First-principles data

When a sheet of BiInSe3 is calculated with PBE, the ionization potential is 6.07 eV.
We ran HSE06@PBE on a 2D sheet of GaS (gallium monosulfide) (cell parameters taken from GaSe) and found that its ionization potential is 6.58 eV.
We ran HSEsol on a 2D sheet of Sb2Te3 (diantimony tritelluride) (+3% in-plane biaxial strain) and found that its ionization potential is 5.59 eV.
We ran HSE06@PBE on a sheet of MoO3 (+1% biaxial strain in its plane) and found that its ionization potential is 9.66 eV.